We ran vdW-DF3-opt2 on CdHg2ZnTe3S (space group Pm) (remark: doubtful: it includes the strain energy of another functional's geometry) and found that its excess enthalpy over a mechanical mixture of Amm2 CdHg<sub>2</sub>ZnTe<sub>4</sub> and Amm2 CdHg<sub>2</sub>ZnS<sub>4</sub> is 28.51 meV per atom.